{"formula": "Ag2PdSnF8", "sg": "P-1", "case": "(110) surface, 3.7 Å film", "xc": "HSE06 hybrid DFT", "ionization potential [eV]": 7.84}